First-principles data

Compound & Symmetry & Case & Functional & E_surf of the energetically preferred (100) termination in the Ta-rich limit [J/m^2] & Work function of the energetically preferred (100) termination in the tantalum-rich limit [eV] \\
\hline
Ta3Te4 & No. 176 & face: (1 0 0), rich: Ta & r2SCAN+rVV10 & 0.24 & 4.56 \\